Computed values

When In3 La2 Mg1 Sr2 in R3m is calculated with HSE06 (remark: doubtful: it includes the strain energy of another functional's geometry), the energy of formation is -0.43 eV per atom.
When Hg4 S1 Te3 in P$\bar{4}$m2 is calculated with PBEsol, the energy of formation is -0.13 eV per atom.
When β-RbCrCl$_3$ in C2/m is calculated with r2SCAN (remark: not the ground state), the energy of formation is -1.77 eV per atom.
When Au1 Cu2 Pd5 in I4/mmm is calculated with LDA (remark: doubtful: it includes the strain energy of another functional's geometry), the energy of formation is -0.03 eV per atom.
We ran PET-OMat-S (machine-learned potential) on Ag1 Au2 In2 in Pmmn and found that its energy of formation is -0.17 eV per atom.
When Cd1 Cs2 H1 Sb1 in P2$_1$/m is calculated with AM05, the energy of formation is -0.42 eV per atom.
When C1 Hf1 S1 Zr1 in R3m is calculated with PBEsol, the energy of formation is -1.46 eV per atom.
We ran r2SCAN on ZrCoZn in P-62m (remark: doubtful: the cells may be in different spin or electronic states, so their differences needn't come from the stated change) and found that its energy of formation is -0.24 eV per atom.
When Ga1 In1 S5 Te1 in P1 is calculated with WC (remark: doubtful: it includes the strain energy of another functional's geometry), the energy of formation is -0.31 eV per atom.
We ran LAK on H3 Li1 Mg1 in R$\bar{3}$ (remark: doubtful: it includes the strain energy of another functional's geometry) and found that its energy of formation is -0.35 eV per atom.
When Bi5 Se8 in F$\bar{4}$3m is calculated with HSE06 (remark: doubtful: it includes the strain energy of another functional's geometry), the energy of formation is -0.28 eV per atom.
When Mn2IrAl in F-43m is calculated with HSE06 (remark: doubtful: it includes the strain energy of another functional's geometry), the energy of formation is -0.52 eV per atom.
When Bi1 Cs1 H1 In1 in P3m1 is calculated with r2SCAN, the energy of formation is -0.36 eV per atom.
When Cd1 Cu6 La4 Sn8 Zn1 in I$\bar{4}$2m is calculated with r2SCAN, the energy of formation is -0.50 eV per atom.
We ran SevenNet-0 (machine-learned potential) on Cd3 Zr1 in Pm$\bar{3}$m and found that its energy of formation is -0.11 eV per atom.
When Ni8 Sb1 Sn2 in Immm is calculated with rev-vdW-DF2 (remark: doubtful: it includes the strain energy of another functional's geometry), the energy of formation is -0.15 eV per atom.